First-principles data

At the r2SCAN level, rhombohedral Y₄MgRu₂Cu in R-3m, no. 166 shows a real part of the relative permittivity at 633 nm of 0.42 and an ε″(633 nm) of 15. At the r²SCAN+rVV10 level, CsNaPtCl6 in P312 shows a hole effective mass mh* in the (001) plane of 7.6 m_0 and a hole effective mass along the c axis of 15 m_0. At the HSE06 level, tetragonal RbPdAsS₄ in I4/mcm, no. 140 shows a calculated smallest direct gap of 2.81 eV and a calculated band gap in the presence of spin-orbit coupling of 2.62 eV. At the r2SCAN level, tetragonal Sr₂Zn₄Ge₃Bi in P-4m2, no. 115 shows a principal component of the electric field gradient at the strontium site of 2.22 ×10²¹ V/m², a η of the EFG at Sr of 0.31, a magnitude of the Sr quadrupole coupling constant of 16.4 MHz, a highest nuclear quadrupole resonance frequency of strontium of 2.71 MHz, a principal component of the electric field gradient at the bismuth site of -48.2 ×10²¹ V/m² and a η of the EFG at Bi of 0.00. According to r²SCAN+U, cubic NiPtF₆ in Fm-3m, no. 225 has an AFM–PM transition temperature TN of 40 K, a T_MFA of 54 K, a TCW of -62 K, a magnon band width of 15 meV and a maximum spin-wave velocity of 10 km/s. In the lab, NiPtF6 (LiSbF6 type, R-3) shows a Curie-Weiss temperature of 4 K. At the r2SCAN level, orthorhombic Ca₂AgZn in Amm2, no. 38 shows an average volume per atom of 26.6 A^3/atom. At the HSE06 level, trigonal LuAgP₂S₆ in P-31c, no. 163 shows a calculated smallest direct gap of 3.34 eV and a calculated band gap in the presence of spin-orbit coupling of 3.27 eV. At the HSE06 level, monoclinic NpO₂(SO₄) in P2₁/c, no. 14 shows a calculated electronic band gap of 3.40 eV.